O_i point defect near the interface of a-Al2O3 on a-In3GaZn2O8 (3.6 Å into the amorphous Al2O3 from interface 1, bonded to 1 Al + 1 In + 1 O at charge +1, bonded to 3 Al at charge -2) was studied in HISS (remark: one site in one model; a metastable level in HSE06; not converged with the cell's size; the same calculation in HSE06 missed its lab check), where its 0/-1 trap level above the valence band edge of amorphous In3GaZn2O8 equals 2.38 eV and its -1/-2 trap level above the valence band edge of amorphous In3GaZn2O8 equals 2.18 eV.
Within HSE06 hybrid DFT, substitutional nitrogen (N_O) with additional hydrogen near the a-HfO2/a-In3GaZn2O8 heterointerface (within non-crystalline In3GaZn2O8, 0.5 Å from interface no. 1) (remark: one site in one model; the glass itself may hold the carrier; the passivant doesn't stay bonded at the defect; includes a wider rearrangement of the stack; this method missed its lab check) is found to have a +6/0 trap level above the valence band edge of amorphous In3GaZn2O8 of 1.32 eV.